Computed values

According to r²SCAN+rVV10, KCaHoBr₆ (P3̄1c, No. 163) has an abs(CQ) for Ca of 0.224 MHz, a Ca NQR frequency ν_NQR (highest line) of 0.048 MHz, a main component Vzz of the EFG tensor at Br of -7.96 ×10²¹ V/m², a bromine electric field gradient (EFG) asymmetry parameter of 0.73, an abs(CQ) for Br of 59.4 MHz and a Br NQR frequency ν_NQR (highest line) of 32.2 MHz.